Calculated properties

bare Ru(0001), HfCl4 adsorbed on a full inhibitor layer of hexanethiol (bound by HexSH → C6H13S* + ½ H2; 5.7 per nm²), less one molecule per cell,, 1.57 nm² cell | transition-state theory on rev-vdW-DF2//r²SCAN+rVV10 (remark: not checked against measurements; with estimated vibrations) | log10 of the rate constant of molecular desorption in s⁻¹ (150 °C): 12.5
F on O's site in amorphous Ga2O3, at an O site originally bonded to Ga at 1.83 Å, Ga at 1.90 Å, Ga at 1.93 Å | DD-PBE0 (remark: a learned potential made the glass; not checked against measurements; one site in one model; includes a lasting rearrangement of the glass) | transition level below conduction band (+1/-1): 0.53 eV
underdense amorphous InGaZnO4 of density 5.24 g/cm³, In atom (bonded to 6 O; 3.38 Å from the defect) at interstitial H (charge -1; as H on metal; nearest metals Ga at 1.6 Å, In at 2.0 Å, Ga at 2.9 Å, Ga at 3.1 Å and Ga at 3.1 Å) | HSE06 on r²SCAN geometries (remark: such values missed their lab check, which had only other elements; a learned potential made the glass; usually not the lowest form at this charge) | quadrupole coupling C_Q of ¹¹⁵In: -258 MHz
zinc blende Si0.5Ge0.5, germanium–silicon divacancy (V(Ge)–V(Si)), an ordered alloy, charge +1, spin 1/2, about Cs symmetry, nucleus: Ge with 3 Si at 2.38 to 2.40 Å, 6.11 Å from the atom with the most spin | hybrid DFT (HSE06) | net spin on the atom (in its Voronoi cell): 0.206 electrons | net s spin on the atom (in its PAW sphere): 0.016 electrons | net p spin on the atom (in its PAW sphere): 0.091 electrons | net d spin on the atom (in its PAW sphere): -0.001 electrons
GaF3(01-12) at its sixfold site, reaction Ga(CH3)* + 2 F* → Ga vacancy + GaF2(CH3)(g) at a top Ga atom (originally bonded to 6 F), 2.01 nm² cell | ωB97M-V//r²SCAN+rVV10 (remark: not checked against measurements; a state may be metastable) | desorption energy of the etch product: 4.09 eV
amorphous indium gallium zinc oxide with an atomic ratio of In:Ga:Zn = 4:2:3, O atom (bonded to 2 In and 1 Zn; 3.45 Å from the defect) at an O vacancy holding two H (charge +2; as one H on metal and a hydroxyl; the missing O was bonded to 1 In, 1 Ga and 2 Zn; nearest metals Ga at 1.8 Å, Zn at 2.1 Å, In at 2.5 Å, Zn at 2.9 Å and Zn at 3.5 Å) | LAK on r²SCAN geometries (remark: such values missed their lab check; a learned potential made the glass) | quadrupole coupling C_Q of ¹⁷O: -3.72 MHz
amorphous indium gallium zinc oxide with an atomic ratio of In:Ga:Zn = 5:1:3, O atom (neighbours Zn at 1.95 Å (which has 4 O), Zn at 1.96 Å (4 O), Zn at 2.04 Å (5 O), In at 2.32 Å (5 O); 3.3 Å from the defect) at an O vacancy (charge +1; the missing O was bonded to 2 In, 1 Ga and 1 Zn; nearest metals In at 2.1 Å, Zn at 2.3 Å, In at 2.6 Å, In at 3.2 Å and Ga at 3.2 Å) | HSE06 on r²SCAN geometries (remark: a learned potential made the glass; it may ionize in a larger cell; this form is never the stable one in HSE06) | net s spin on the atom (in its PAW sphere): 0.009 electrons | net p spin on the atom (in its PAW sphere): 0.068 electrons
CaPtSb (Pnma), after r2SCAN structural relaxation, unit cell with b < a < c | LAK + Boltzmann transport with a constant mean free path (remark: the same calculation in r2SCAN missed its lab check; a component's sign depends on the scattering that is assumed; so anisotropic that a polycrystal's value can lie far from the mean) | ordinary weak-field Hall coefficient at 295 K (negative if electron-like) (field along a): 5.80 ×10⁻¹⁰ m³/C | ordinary weak-field Hall coefficient at 295 K (negative if electron-like) (field along b): -2.56 ×10⁻¹⁰ m³/C | ordinary weak-field Hall coefficient at 295 K (negative if electron-like) (field along c): 3.58 ×10⁻¹⁰ m³/C | ordinary weak-field Hall coefficient at 295 K (negative if electron-like) (averaged over directions): 2.27 ×10⁻¹⁰ m³/C
carbon at the coincidence-lattice interface between Cu(111) and the N-terminated (000-1) face of wurtzite-structure AlN, one solute per 0.72 nm² of interface, lattice-matched at 13:9 surface cells with a 13.9° twist, mismatch strain of -2.2% and -2.2% taken up by AlN | DFT-PBEsol (remark: the same calculation in r2SCAN missed its lab check; an idealized interface, with no sites tried inside the AlN; the conductor would break within itself first; the fracture surfaces are metastable) | Rice-Wang change in the work of separation per solute atom (negative if embrittling) (solute on the Cu fracture surface): -0.91 eV
a-SiO2 with a surface OH coverage of 4.1 per nm², reaction [C4H12NSi]* + Mo(cht)(CO)3 → [C4H12NSi]Mo(cht)(CO)2* + CO (Mo(cht)(CO)3 = tricarbonyl(cycloheptatriene)molybdenum) at a full inhibitor layer of bis(dimethylamino)dimethylsilane (bound by SiMe2(NMe2)2 + H* → SiC4H12N* + C2H7N; 2.1 per nm²), lateral cell area: 1.45 nm² | optB88-vdW//r²SCAN+rVV10 (remark: not checked against measurements; from a constrained structure, not a true saddle; one patch of a glass that a learned potential made; the reference layer relaxed to a lower form; the slab has a lower form) | transition-state energy (relative to the separated reactants): 0.59 eV | activation barrier (from the adsorbed state): 1.68 eV
gas-phase dissociation Ni(MeCp)(allyl)⁺ (rearranged) → Ni(MeCp) + allyl⁺ | ωB97M-V//ωB97X-D3(BJ) (remark: not checked against measurements) | dissociation energy at 0 K: 4.32 eV
reaction Ti(CH3)2Cp2(g) + 3 Al(C2H5)3(g) → Al3Ti(s) + 12/5 CpH(g) + 9 C2H4(g) + 53/10 H2(g) | rev-vdW-DF2 (remark: this method missed its lab check, putting depositions too far uphill) | electronic reaction energy: 9.31 eV | reaction free energy with each gas at 1 bar (200 °C): 0.01 eV | reaction free energy with each gas at 1 bar (300 °C): -1.62 eV | reaction free energy with each gas at 1 bar (400 °C): -3.23 eV
near-interface oxygen vacancy in a-SiO2/a-InGaZnO4, 6.4 Å into the amorphous InGaZnO4 from interface 1, total charge 0, reaction: the O vacancy + H2 → 2 H on its cations | DFT (r2SCAN) (remark: one path at one site in one model; may include a change elsewhere in the stack; the reactants have a lower arrangement; not checked against measurements) | forward barrier: 0.09 eV | reaction energy (final less initial state): -1.16 eV
Nb3Bi (Pm-3n), at the r2SCAN equilibrium geometry | r²SCAN + Boltzmann transport with a constant relaxation time (remark: this method missed its lab check on Hall coefficients for a constant mean free path; the mean Hall coefficient's sign depends on the scattering that is assumed) | ordinary weak-field Hall coefficient at 295 K (negative if electron-like): -1.20 ×10⁻¹⁰ m³/C
reaction intermediate for Si–O bond cleavage by HF2⁻ in the SiO2 cluster model Si(OH)3-OSi(OH)F2 in aqueous solution, 3 further explicit waters, etchant at 1 mol/L, associative path; at this point: adduct | ωB97M-V/SMD//B3LYP-D4 | Si-O Wiberg bond order (bond to the leaving group): 0.53 | intrinsic atomic orbital charge on the central Si: 1.92 e | intrinsic atomic orbital charge on the leaving O: -1.04 e | Si-F Wiberg bond order (new bond): 0.48
BeO (P6_3mc), (0001) intrinsic stacking fault with ...ABABCACA... stacking | PBEsol on r²SCAN geometries (remark: the same calculation in r2SCAN missed its lab check) | fault energy: 70.6 mJ/m²
isolated Fe⁰–Pt⁰ atom pair, most stable electronic state found, E = 0 for the dissociated atoms | scalar-relativistic LDA (remark: not checked against measurements; lacks spin-orbit coupling, which matters here) | interaction energy (1.6 Å apart): 2.270 eV | interaction energy (1.8 Å apart): -3.083 eV | interaction energy (2 Å apart): -4.801 eV
IrAl(110) slab with one Sb atom substituted at the Ir site 0.3 Å below its Al/Ir-terminated surface, Sb displaced from the lattice site after relaxation | rev-vdW-DF2 | height of Sb above the clean surface's top atoms: 1.61 Å | displacement of Sb from the lattice site: 2.09 Å | distance from Sb to the nearest Ir: 2.68 Å | distance from Sb to the nearest Al: 2.82 Å | Bader charge of Sb: -0.31 e | largest displacement of a host atom: 0.14 Å
SiO2-covered Si(001) (model #2), O atom (bonded to 2 Si at 1.60 to 1.74 Å with an angle of 120°; 2.3 Å from the defect's centre; 0.6 Å into the amorphous SiO2 from the interface) at interstitial H (charge -1; at the interface) in a stack | HSE06 ΔSCF (remark: atoms' shifts narrowly missed their lab check; one small model of the interface) | core-level O 1s binding-energy shift (relative to the mean line inside the amorphous SiO2 without the defect): -2.18 eV
the reaction acac* → CH3CCHC(CH3)O* + O* on Al-terminated θ-CuAl2(001), acac: acetylacetonate | rev-vdW-DF2 | C-O distance in the transition state (breaking bond): 1.92 Å | magnitude of the transition state's imaginary frequency (rigid slab): 250 cm-1 | net Bader charge on the adsorbate in the transition state: -2.61 e | zero-point correction to the forward barrier: -0.04 eV
reaction intermediate along the gas-phase insertion pathway from Ti(CH3)Cl3 and SiH2 to Ti(SiH2Cl)(CH3)Cl2, spin multiplicity 1, containing both the breaking and the forming bonds | PW6B95-D3(BJ)//ωB97X-D3(BJ) (remark: not checked against measurements) | enthalpy at 298 K relative to the separated reactants: -142.5 kJ/mol
gas-phase ion-pair formation e⁻ + GaH(OtBu) → Ga(OtBu)⁺ + H⁻ + e⁻ | B2GP-PLYP-D3(BJ)//ωB97X-D3(BJ) (remark: not checked against measurements) | thermochemical threshold energy at 0 K: 9.25 eV
an antiparallel bilayer of PtS2 in AbC CbA stacking, sites lettered from the bottom, anions in capitals | r²SCAN+rVV10 (remark: not checked against measurements) | energy relative to AbC AcB stacking: 97.46 meV per unit cell | interlayer spacing between the facing atomic planes: 3.748 Å
amorphous indium gallium oxide with an atomic In:Ga ratio of 1:1, In atom (neighbours O at 2.15, 2.15, 2.16, 2.19, 2.25 and 2.27 Å; nearest metal Ga at 3.24 Å; 3.62 Å from the defect) at an O vacancy holding one H (charge 0; as H on metal; the missing O was bonded to 3 In and 1 Ga; nearest metals In at 1.6 Å, Ga at 2.2 Å, In at 2.3 Å, In at 3.3 Å and Ga at 3.6 Å) | LAK on r²SCAN geometries (remark: not checked against measurements; a learned potential made the glass; the isotropic part lacks core polarization; this form is never the stable one in HSE06) | isotropic ¹¹⁵In hyperfine coupling: 31.5 MHz | principal ¹¹⁵In hyperfine value (smallest in size): 29.3 MHz | principal ¹¹⁵In hyperfine value (middle in size): 29.4 MHz | principal ¹¹⁵In hyperfine value (largest in size): 35.8 MHz